DFT results

Compound  Space group  System  Method  Remark  Result
rhombohedral strontium bismuth oxide Sr3BiO6  R-3, #148  -0.5% [0001] uniaxial strain  MACE-MPA-0 (machine-learned potential)  -  energy relative to the unstrained cell 0.114 meV/atom; uniaxial stress, positive in tension -0.424 GPa
tetragonal Mo5Si3  I4/mcm, #140  -0.75% [110] uniaxial strain  PET-OMat-S (machine-learned potential)  -  energy relative to the unstrained cell 0.914 meV/atom; uniaxial stress, positive in tension -2.686 GPa
monoclinic SiO2  Cc, #9  +0.75% equibiaxial strain in (001)  MACE-MPA-0 (machine-learned potential)  -  energy relative to the unstrained cell 0.362 meV/atom; mean in-plane stress, positive in tension 0.483 GPa
monoclinic La2Sc4As2S  Cm, #8  (001) plane strained biaxially by -2.4%, remaining dimensions unchanged  PET-OMat-S (machine-learned potential)  -  energy relative to the unstrained cell 12.07 meV/atom; mean in-plane stress, positive in tension -3.498 GPa
monoclinic ordered CuInTe1.5S0.5  C2, #5  +2.4% [001] uniaxial strain  PBEsol  -  energy relative to the unstrained cell 1.838 meV/atom; uniaxial stress, positive in tension 0.955 GPa
triclinic C9H5N  P-1, #2  +1.5% equibiaxial strain in (001)  r2SCAN+D3(BJ)  -  energy relative to the unstrained cell 0.248 meV/atom; mean in-plane stress, positive in tension 0.248 GPa
orthorhombic silver oxide Ag2O3  Fdd2, #43  +1% equibiaxial strain in (100)  r2SCAN  -  energy relative to the unstrained cell 1.110 meV/atom; mean in-plane stress, positive in tension 1.696 GPa
tetragonal Pb2CdSSe2  I4mm, #107  (001) plane strained biaxially by +1.6%, remaining dimensions unchanged  r2SCAN  -  energy relative to the unstrained cell 4.736 meV/atom; mean in-plane stress, positive in tension 1.853 GPa
orthorhombic ordered In0.25Ga0.25Al0.5Sb  P222, #16  strained +3.38% in shear between [010] and [100]  PET-MAD-S 1.6 (machine-learned potential)  -  energy relative to the unstrained cell 1.945 meV/atom; shear stress 0.758 GPa
orthorhombic niobium vanadium nitride NbVN2  Pmm2, #25  +1.5% [010] uniaxial strain  SevenNet-0 (machine-learned potential)  -  energy relative to the unstrained cell 2.422 meV/atom; uniaxial stress, positive in tension 5.160 GPa
NiCr2SnO6  R3  -1.5% biaxial strain in the (11-20) plane  SevenNet-l3i5 (machine-learned potential)  -  energy relative to the unstrained cell 4.091 meV/atom; mean in-plane stress, positive in tension -4.061 GPa
orthorhombic lead sulfide PbS  Amm2, #38  (001) plane strained biaxially by +1.5%, remaining dimensions unchanged  r2SCAN  -  energy relative to the unstrained cell 1.343 meV/atom; mean in-plane stress, positive in tension 0.503 GPa
cubic lanthanum gadolinium selenide La6GdSe8  Fm-3m, #225  -3.6% equibiaxial strain in (001)  PET-OMat-S (machine-learned potential)  -  energy relative to the unstrained cell 41.62 meV/atom; mean in-plane stress, positive in tension -6.831 GPa
cubic potassium aluminum fluoride K3AlF6  Fm-3m, #225  +1% equibiaxial strain in (001)  PBEsol  -  energy relative to the unstrained cell 0.634 meV/atom; mean in-plane stress, positive in tension 1.032 GPa
YNi2B2  Fddd  -2% uniaxial strain along [001]  PET-MAD-S 1.6 (machine-learned potential)  doubtful: it relaxed to a cell whose proportions differ from the given one's by over 8%  energy relative to the unstrained cell 0.217 meV/atom; uniaxial stress, positive in tension -0.300 GPa
orthorhombic ordered Hf0.25Zr0.75TiGe  Amm2, #38  -3.6% equibiaxial strain in (010)  PET-OMat-S (machine-learned potential)  -  energy relative to the unstrained cell 45.96 meV/atom; mean in-plane stress, positive in tension -12.10 GPa